Computed values

formula  symmetry  case  theory  remark  work function [eV]  measured
PdNiSi2  P21/m  (010) surface, 5.1 Å film  DFT (PBEsol)  -  4.62  -
Mn₃FeTe₄ (manganese iron telluride)  P-3m1, #164  (10-10) face, t_film = 3.5 Å  DFT (PBEsol)  -  4.48  -
ScRu  -  (110) film, about 9 Å thick, with Al for the outermost Sc  DFT (PBEsol)  -  4.67  -
Ti₂HfCN₂  Immm, #71  (010) face, t_film = 8.9 Å  DFT (PBE)  -  2.98  -
Pt₂GeSi  Pmma, #51  (100) face, t_film = 5.0 Å  RPBE  -  4.74  -
PtNiGe₂ (platinum nickel germanide)  Pmn2₁, #31  (100) face, t_film = 5.5 Å  optB88-vdW  -  4.77  -
PdCuSn₂ intermetallic  Pnnm, #58  (010) face, t_film = 14.1 Å  DFT (PBE)  -  4.28  -
orthorhombic palladium monogermanide  -  (010) face, t_film = 5.3 Å  DFT (r2SCAN)  doubtful  4.51  -
HfSeTe  -  2D sheet  DFT (PBEsol)  -  4.82  -
TaRuNiAl intermetallic  P4mm, #99  (110) face, t_film = 4.3 Å  DFT (PBEsol)  -  4.58  -
Hf₂CO  R-3m, #166  (10-10) face, t_film = 3.7 Å  DFT (PBEsol)  -  3.77  -
rock-salt yttrium antimonide  Fm-3m, #225  (001) face, t_film = 9.3 Å  revPBE  -  3.76  -
GeSi₃C₃Sn  P3m1, #156  (11-20) face, t_film = 5.0 Å  PBE+D3  -  4.62  -
HfVTe₄ (hafnium vanadium telluride)  P2/m, #10  2D sheet, 2-layer stack  DFT (r2SCAN)  -  5.15  -
beta-LiAg  Pm-3m, #221  (110) face, t_film = 4.4 Å  DFT (LDA)  -  3.54  -
rutile vanadium dioxide  P4₂/mnm, #136  (100) face, t_film = 6.8 Å  DFT (PBEsol)  -  5.71  VO2 (P21/c): work function = 4.81 eV